Computed values

* Co₂AlSi₂ (space group P3̄m1), Sn incorporated on the Si sublattice (Sn_{Si}), 1 out of 18: DFT (LDA) (remark: doubtful: it includes the strain energy of another functional's geometry) substitution energy 1.55 eV